First-principles data

formula; space group; method; remark; mixing energy relative to Hf₃ZrO₈ and Ti₃ZrO₈ in the Amm2 structure [meV atom⁻¹]
HfTi₂ZrO₈; No. 38; AM05; doubtful: the cell and its end members may not have kept one structure; 45.34